With LAK on r²SCAN geometries, we obtain for an In atom (bonded to 5 O; 3.71 Å from the defect) at interstitial H (charge -1; as H on metal; nearest metals Zn at 1.6 Å, Zn at 1.7 Å, Ga at 2.5 Å, Ga at 2.8 Å and In at 3.5 Å) in amorphous InGaZnO4 (remark: such values missed their lab check, which had only other elements; a learned potential made the glass; usually not the lowest form at this charge; includes a lasting rearrangement of the glass) a ¹¹⁵In quadrupolar coupling constant C_Q of 184 MHz.